DFT results

DFT (PBEsol) predicts that a neutral bismuth vacancy in a sheet of BiSbTe3 (20 atoms/cell) (remark: doubtful: the cell, or its vacuum, may be too small for this result) has a theoretical gap between the highest occupied and lowest unoccupied levels of 0.000 eV. DFT (PBE) gives a substitutional chlorine impurity at the sulfur site (site 2 of 3) in wittichenite Cu3BiS3 (1-in-12 replacement) a theoretical gap between the highest occupied and lowest unoccupied levels of 0.000 eV and a theoretical max. energy gap near EF of 0.206 eV. When undoped Cu3BiS3 (P212121) is measured, the band gap is 1.2 eV (indirect, approximate, optical absorption).